Compound	Space group	Case	Theory	Adsorption energy of whole NH3 in r2SCAN [eV]
HfCu6Al6	Immm	(010) surface plane	r²SCAN	-1.14
Nd11Se8S8	P-4	(001) surface plane	r²SCAN	-1.00
La5NSe4	P-1	(-121) surface plane	r²SCAN	-0.78
ZnMnO2	Pna2_1	(010) surface plane	r²SCAN	-1.25